First-principles data

Crystal  Symmetry  Method  Bulk modulus [GPa]
Hf3PdAl2  Fd-3m, cubic  DFT (r2SCAN)  135
Ta3Re  Fm-3m  DFT-PBEsol  254
SnCl4·3H2O  P21/c  r2SCAN+rVV10  14
Ti2W2AlC3  R-3m  DFT (r2SCAN)  253
NiGaSn  R-3m, rhombohedral  DFT-PBEsol  102
KBaHO  P4/nmm  DFT (r2SCAN)  33
Dy5Lu3Ir2In2  F-43m, cubic  DFT (r2SCAN)  73
LiSr2AlSb2Se  P2/m  DFT (r2SCAN)  41
BiCuO2  C2/c, monoclinic  DFT (r2SCAN)  34
KCuGeS3  P2221, orthorhombic  DFT (r2SCAN)  48
Ba3V6O17(O2)  P1, triclinic  DFT (r2SCAN)  55
ordered Ga0.5Al0.5Te  Cmc21, orthorhombic  r2SCAN+rVV10  23